Simulation summary

TiN(001) on InTaO4(010) (wolframite structure) / r2SCAN+rVV10 / interfacial separation: 1.97 angstrom
Cr(110) on top of scheelite-structured PbWO4(101) / r2SCAN+rVV10 / interfacial separation: 1.27 angstrom
Pt(111) on top of orthorhombic perovskite-structured NaTaO3(001) / r2SCAN+rVV10 / interfacial separation: 2.01 angstrom
Pd(111) on top of antifluorite-structured Na2O(111) / r2SCAN+rVV10 / interfacial separation: 2.60 angstrom
Fe(110) on top of rock salt-structured NaCl(001) / r2SCAN+rVV10 / interfacial separation: 2.79 angstrom
Pt(111) on top of M′-fergusonite-structured YTaO4(−111) / r2SCAN+rVV10 / interfacial separation: 2.05 angstrom
Rh(111) on LiF(110) (rock salt structure) / r2SCAN+rVV10 / interfacial separation: 2.41 angstrom
Pd(001) on NaF(001) (rock salt structure) / r2SCAN+rVV10 / interfacial separation: 2.65 angstrom